According to optB88-vdW on rev-vdW-DF2 geometries, an ordered monolayer of the thiol C8H18S (R-SH → RS* + H*, R = octyl, H* on a surface anion) on bare anatase TiO2(101) (2.58 molecules per nm², 1 per cell) (remark: this kind of calculation missed its lab check; such changes were mostly too negative; protons moved, so the layer isn't quite the equation's product) has a work function shift ΔΦ on coating (vacuum-level step, excluding band bending) of -1.30 eV.

At the PBEsol on r2SCAN geometries level, copper interstitial in amorphous SiOCN with 11% hydrogen (averaged over the lowest-energy site in each cell) (remark: not checked against measurements; the glass is a bond-switching model; inside a band) shows a (+2/+1) thermodynamic transition level above the valence band edge of -0.69 eV.

At the HSE06 ΔSCF on r2SCAN geometries level, an In atom (neighbours O at 2.12, 2.15, 2.18, 2.21 and 2.26 Å; H at 1.91 Å; nearest metal In at 3.23 Å; 1.91 Å from the defect) at an O vacancy holding one H (charge +1; as H on metal; the missing O was bonded to 4 In; nearest metals In at 1.9 Å, In at 2.2 Å, In at 2.3 Å, In at 2.5 Å and In at 3.7 Å) in In₂O₃ with an amorphous structure (remark: not checked against measurements; a learned potential made the glass; without the cell's charged background, about 0.2 eV higher per unit of positive charge) shows an In 3d XPS binding energy shift vs. the mean over In atoms in the defect-free film of 0.04 eV.

At the r2SCAN+rVV10 level, the removal of one surface atom as InF3(g) on initially bare amorphous InGaZnO4, after replacing 6.0 O per nm² by 2 F each (1.16 nm² cell) (remark: not checked against measurements; an upper bound; one patch of a glass that a learned potential made) shows an energy of removal at the most favourable site found, using surface ligands where any are needed of 5.58 eV.

According to ωB97M-V//ωB97X-D3(BJ), the gas-phase ion-pair formation e⁻ + BrF2 → BrF⁺ + F⁻ + e⁻ (remark: not checked against measurements) has a 0 K thermochemical limit for the reaction of 9.52 eV.

At the transition-state theory on HSE06-D3(BJ)//r2SCAN+rVV10 level, the reaction O-H* + MoO2Cl2 → O-MoO2Cl* + HCl at a full inhibitor layer of ethanethiol (bound by EtSH + OH* → C2H5S* + H2O; 4.5 per nm²), less one molecule per cell, on amorphous Al2O3 with 7.2 OH per nm² (1.11 nm² cell, gas at 10 Pa) (remark: not checked against measurements; one patch of a glass that a learned potential made; the slab has a lower form; with estimated vibrations) shows an Arrhenius activation energy of the reaction from the adsorbed state at 400 °C of 0.59 eV, a log10(k/s⁻¹) from the adsorbed state at 400 °C of 8.8, a log10 of the reverse rate constant in s⁻¹ at 400 °C of 10.6 and a log10 of the reactive sticking coefficient at 400 °C of -0.2.

According to detailed balance with unit sticking on optB88-vdW//rev-vdW-DF2, adsorbed CH₃F on Al-terminated θ-CuAl₂(001) (remark: the same calculation in rev-vdW-DF2 missed its lab check on binding energies) has a base-10 logarithm of the desorption rate constant in s⁻¹ at 200 °C of 11.9, a base-10 logarithm of the desorption rate constant in s⁻¹ at 300 °C of 12.2 and a base-10 logarithm of the desorption rate constant in s⁻¹ at 400 °C of 12.4.

At the harmonic transition-state theory on RPBE//rev-vdW-DF2 level, the surface step CH₃OH* + I* → CH₃O* + HI* on the (321) face of molybdenum shows a log10 of the forward rate constant in s⁻¹ at 200 °C, per site at unit coverages of 2.3, a log10 of the forward rate constant in s⁻¹ at 300 °C, per site at unit coverages of 4.1, a log10 of the forward rate constant in s⁻¹ at 400 °C, per site at unit coverages of 5.3 and a log10 of the site-normalized backward rate constant in s⁻¹ at unit coverages, 300 °C of 9.5.

At the CCSD(T)//ωB97X-D3(BJ) level, the Cl-loss channel forming SSCl⁻ in DEA to gaseous S₂Cl₂ (parent molecule: disulfur dichloride) (remark: not checked against measurements; a ground state's spin is unsure) shows a 0 K thermochemical limit for the reaction of -0.21 eV.

At the DFT-r2SCAN level, an O atom (bonded to 4 In; 3.68 Å from the defect) at interstitial H (charge -1; as a hydroxyl; nearest metals In at 2.7 Å, In at 2.8 Å, In at 2.9 Å, Ga at 2.9 Å and Zn at 3.1 Å) in amorphous In-Ga-Zn oxide (In:Ga:Zn = 3:1:1) (remark: not checked against measurements; a learned potential made the glass; it may ionize in a larger cell; metals trap two of the electrons, and in HSE06 such forms are almost never as stable as charge +1; includes a lasting rearrangement of the glass; without the cell's charged background, about 0.2 eV higher per unit of positive charge; with the core hole its sign may differ) shows an O 1s binding energy shift in the initial-state approximation, relative to the O mean in the pristine film of 0.03 eV and a change in the atom's initial-state O 1s binding energy on introducing the defect of 0.18 eV.

At the ωB97M-V/SMD//B3LYP-D4 with no outer waters level, aqueous [TeO(H3SiO4)(OH)4]⁻ (octahedral, singlet, ligand bound by 1 O, protonated at O ×3; ligand, in any protonation state: silicate) shows an E_HOMO of -10.636 eV, an ε_LUMO (orbital may be diffuse) of -0.123 eV, a solvation free energy (continuum model) of -327.2 kJ mol⁻¹ and a magnitude of the dipole moment with the center of mass as origin of 12.21 D.

At the DFT-r2SCAN level, a single Ga atom inserted into an amorphous SiCN:H network with 39 at.% H (charge state 0, averaged over cells) (remark: the glass is a bond-switching model; charge or spin leaves the guest in some cells) shows a Bader charge on the gallium (Ga) atom at the migration transition state of 0.61 e, a saddle-point net spin moment for migration of 1 μ_B, a NN distance of Ga (migration transition state, TS) of 1.85 angstrom and a transition-state strain energy of the glass matrix for migration of 2.48 eV.